Calculated properties

- Ba$_{2}$Au$_{3}$Zn [Fmmm, orthorhombic]: DFT (r2SCAN) density ρ 9.14 g/cm³, formation energy with respect to competing phases -1 meV per atom, E$_{coh}$ per atom 3.35 eV/atom, total density of states (TDOS) at E$_{F}$ 0.67 per eV per atom
- NiH$_{10}$As$_{4}$O$_{16}$ [P-1, triclinic]: r²SCAN+U+rVV10 (remark: the magnetic order is undecided) net spin moment 0.06 μB/atom